Simulation summary

We ran LAK on r2SCAN geometries on an O atom (bonded to 1 In and 2 Ga; 2.68 Å from the defect) at an O vacancy holding one H (charge -1; as H on metal; the missing O was bonded to 2 In and 1 Zn; nearest metals In at 1.9 Å, In at 2.0 Å, In at 2.6 Å, Ga at 3.2 Å and Ga at 3.3 Å) in melt-quenched amorphous InGaZnO4 (quench rate 270 K/ps) (remark: such values missed their lab check; a learned potential made the glass; metals trap two of the electrons, and in HSE06 such forms are almost never as stable as charge +1; includes a lasting rearrangement of the glass) and found that its quadrupole coupling C_Q of ¹⁷O is 4.62 MHz.